DFT results

compound  space group  system  functional  remark  formation energy with Fermi level in mid gap [eV]  most stable charge with Fermi level in mid gap [e]
3C-silicon carbide  F-43m, no. 216  interstitial magnesium atom, chemical potentials referenced to the elemental phases  rev-vdW-DF2 with HSE06 band edges  a lower state may be missing; not checked against measurements  4.71  2
cubic scandium oxide  Ia-3, no. 206  gallium on the scandium site, Wyckoff site 8a, coordination number 6 with O ligands, mean distance 2.12 Å, each chemical potential equal to the energy per atom of the pure element  r²SCAN with HSE06 band edges  a lower state may be missing; not checked against measurements  4.87  0.00
2H-WSe2  P63/mmc  Ag on W's site, with the pure elements as reservoirs  rev-vdW-DF2 with HSE06 band edges  a lower state may be missing; not checked against measurements  5.04  -1
ordered Ga0.125Al0.875N  Cm, no. 8  zinc on the gallium site, ordered compound, μi set to the pure elements  rev-vdW-DF2 with HSE06 band edges  not checked against measurements  1.34  -1
monoclinic zirconia  -  magnesium on the zirconium site, chemical potentials referenced to the elemental phases  rev-vdW-DF2 with HSE06 band edges  not checked against measurements  4.22  -2
hexagonal La2O3  P-3m1  Zn on La's site, with the pure elements as reservoirs  rev-vdW-DF2 with HSE06 band edges  not checked against measurements  5.62  -1
ZnInGaO4  R3m  Be on Zn's site, with the pure elements as reservoirs  r²SCAN with HSE06 band edges  not checked against measurements  -1.75  0.00
MgO  Fm-3m  Hf on Mg's site, with the pure elements as reservoirs  rev-vdW-DF2 with HSE06 band edges  not checked against measurements  -0.34  2